Calculated properties

When a coherent epitaxial Hf film on Ta(100) is calculated with r2SCAN+rVV10 (remark: this method missed its lab check on wetting), the layer 1 addition energy per atom, relative to the equilibrium bulk metal (negative: wets) is -0.66 eV, the energy change per atom on transferring metal from its unstrained bulk to monolayer 2 is 0.32 eV, the energy change per atom on transferring metal from its unstrained bulk to monolayer 3 is 0.08 eV, the change in surface energy on adding the first monolayer, relative to the bulk metal is -0.98 J/m2, the per-atom atomization energy of the first adsorbed monolayer, to free atoms and the bare substrate is 7.35 eV and the energy of the substrate-capped first monolayer relative to the uncapped overlayer, per film atom is 1.23 eV.

When a coherent epitaxial Mo film on Pd(100) is calculated with r2SCAN+rVV10 (remark: this method missed its lab check on wetting; the slab's magnetism may be an artefact), the layer 1 addition energy per atom, relative to the equilibrium bulk metal (negative: wets) is 0.84 eV, the energy change per atom on transferring metal from its unstrained bulk to monolayer 2 is -0.04 eV, the energy change per atom on transferring metal from its unstrained bulk to monolayer 3 is 0.51 eV, the change in surface energy on adding the first monolayer, relative to the bulk metal is 1.77 J/m2, the per-atom atomization energy of the first adsorbed monolayer, to free atoms and the bare substrate is 5.15 eV and the energy of the substrate-capped first monolayer relative to the uncapped overlayer, per film atom is -1.22 eV.